Computed values

| Compound | Symmetry | System | Method | Result |
|---|---|---|---|---|
| gaseous AlF3(NCMe) | - | name: (acetonitrile)trifluoroaluminium | ωB97X-D3(BJ) | distance from the aluminum centre to a ligand fluorine atom 1.660 Å; Al–N separation 1.988 Å; F–Al–F angle 117 deg; θ_F-Al-N 101 deg |
| post-reaction complex of the ligand exchange ZrF4 + AlH(CH3)2 → ZrHF3 + Al(CH3)2F in the gas phase | - | S = 0 | ωB97X-D3(BJ) | Al–F distance (bond formed in the reaction) 1.82 Å; Mayer bond order for the aluminum–fluorine bond established in the course of the reaction 0.58 |
| TS of the silylation AlF3(g) + SiH2Cl2(g) → Al(SiHCl2)F2(g) + HF(g) | - | reaction path with spin multiplicity 1 | ωB97X-D3(BJ) | Al···F separation in the bond undergoing cleavage 1.93 Å; Mayer bond order of the breaking Al–F bond 0.48; H···Si separation in the bond undergoing cleavage 2.15 Å; Mayer bond order of the breaking H–Si bond 0.26; forming Al–Si bond length 2.53 Å; Mayer bond order (MBO) of the Al–Si bond being formed 0.54 |
| molybdenum | Im-3m | defect pair of aluminum and off-center fluorine, each replacing one molybdenum atom,, 108-atom host supercell | DFT-r2SCAN | distance between the aluminum and fluorine atoms in the most energetically favorable arrangement found 2.45 Å |
| the gas-phase silylation AlF3 + SiH4 → Al(SiH3)F2 + HF | - | - | ωB97X-D3(BJ) | d(Al-F) for the reacting bond of reactant 1 1.64 Å; Mayer bond index for the Al-F bond that reacts in the first reactant 1.15; Hirshfeld charge q_Al in reactant 1 0.86 e; H–Si bond length (reacting bond, second reactant) 1.48 Å; Mayer bond index for the H-Si bond that reacts in the second reactant 0.96 |
| the gas-phase ligand exchange AlF3 + Al(CH3)2Cl → AlClF2 + Al(CH3)2F | - | - | ωB97X-D3(BJ) | d(Al-F) for the reacting bond of reactant 1 1.64 Å; Mayer bond index for the Al-F bond that reacts in the first reactant 1.15; Hirshfeld charge q_Al in reactant 1 0.86 e; Al–Cl bond length (reacting bond, second reactant) 2.11 Å; Mayer bond index for the Al-Cl bond that reacts in the second reactant 1.14; Al Hirshfeld charge (reactant 2) 0.58 e |
| AlF3·HN(CH3)2 adduct preceding gas-phase protolysis to Al(N(CH3)2)F2 and HF | - | S = 0 | ωB97X-D3(BJ) | Al-F bond length (bond that breaks during the reaction) 1.67 Å; Mayer bond order for the aluminum–fluorine bond that undergoes cleavage in the reaction 1.05; H-N bond length (bond that breaks during the reaction) 1.02 Å; Mayer bond order for the hydrogen–nitrogen bond that undergoes cleavage in the reaction 0.94; Al–N distance (bond formed in the reaction) 1.98 Å; Mayer bond order for the aluminum–nitrogen bond established in the course of the reaction 0.60 |
| pre-reaction complex of the gas-phase ligand exchange WOF4 + Al(CH3)3 → WO(CH3)F3 + Al(CH3)2F | - | S = 0 | ωB97X-D3(BJ) | Al–F distance (bond formed in the reaction) 3.72 Å; Mayer bond order for the aluminum–fluorine bond established in the course of the reaction 0.00 |
| the transition state of the gas-phase ligand exchange WF6 + AlCl3 → WClF5 + AlCl2F | - | singlet path, step 2 of 2 | ωB97X-D3(BJ) | Al–F distance (bond formed in the reaction) 1.77 Å; Mayer bond order for the aluminum–fluorine bond established in the course of the reaction 0.70 |
| the product complex of the gas-phase ligand exchange WF6 + Al(N(CH3)2)3 → W(N(CH3)2)F5 + Al(N(CH3)2)2F | - | singlet | ωB97X-D3(BJ) | Al–F distance (bond formed in the reaction) 1.79 Å; Mayer bond order for the aluminum–fluorine bond established in the course of the reaction 0.62 |
| ligand-transfer intermediate in the gas-phase reaction AlF3 + Al(C2H5)3 → Al(C2H5)F2 + Al(C2H5)2F | - | singlet, both breaking and forming bonds present | ωB97X-D3(BJ) | Al-F bond length (bond that breaks during the reaction) 1.79 Å; Mayer bond order for the aluminum–fluorine bond that undergoes cleavage in the reaction 0.63; Al-C bond length (bond that breaks during the reaction) 2.22 Å; Mayer bond order for the aluminum–carbon bond that undergoes cleavage in the reaction 0.51; Al–C distance (bond formed in the reaction) 2.04 Å; Mayer bond order for the aluminum–carbon bond established in the course of the reaction 0.72 |
| transition state of the gas-phase ligand metathesis of MoF6 with AlH3 yielding MoHF5 and AlH2F | - | step 2 of the 2-step singlet mechanism | ωB97X-D3(BJ) | Al–F distance (bond formed in the reaction) 1.73 Å; Mayer bond order for the aluminum–fluorine bond established in the course of the reaction 0.76 |
| gaseous AlF(OH)2⁻ | - | doublet, anion of: fluorodihydroxoaluminium | ωB97X-D3(BJ) | Al–F separation 1.706 Å; shortest center-to-ligand Al-O distance 1.759 Å; longest Al–O distance from the central atom to a ligand 1.766 Å; smallest ∠(F–Al–O) 108 deg; largest fluorine–aluminum–oxygen bond angle 114 deg; O–Al–O angle 110 deg |
| gas-phase ligand exchange between RhF6 and AlH(CH3)2 to form RhHF5 and Al(CH3)2F | - | - | ωB97X-D3(BJ) | length of the new aluminum–fluorine bond in the second reaction product 1.67 Å; Al-F Mayer BO (bond formed, product 2) 1.06; q(Al) (Hirshfeld, second product) 0.65 e |
| gaseous AlF3(thf) | - | name: trifluoro(tetrahydrofuran)aluminium | ωB97X-D3(BJ) | distance from the aluminum centre to a ligand fluorine atom 1.661 Å; Al–O separation 1.883 Å; minimum bond angle θ(F–Al–F) 115 deg; ∠(F–Al–F)_max 119 deg; smallest ∠(F–Al–O) 100 deg; largest fluorine–aluminum–oxygen bond angle 102 deg |
| ligand-transfer intermediate in the gas-phase reaction MoO2F2 + AlH(CH3)2 → MoH(O)2F + Al(CH3)2F | - | singlet, both breaking and forming bonds present | ωB97X-D3(BJ) | Al–F distance (bond formed in the reaction) 1.80 Å; Mayer bond order for the aluminum–fluorine bond established in the course of the reaction 0.61 |